SrAg5Ga7 [#44] by r2SCAN meta-GGA -> unscreened intraband plasma energy 4.64 eV, minimum unscreened ħω_p over polarizations 4.35 eV, lowest plasmon frequency 11.88 eV, Q_LSP (−ε′/ε″) at 633 nm 0.70, solar-weighted absorptance of an optically thick sample 26 %, luminous transmittance T_lum for a 10 nm thin film 17 %
Sr3YAg4 [#123] by r2SCAN meta-GGA -> spectral width of the indefinite-permittivity range 0.00 eV, avg. Im ε_inter for λ from 800 to 2500 nm 14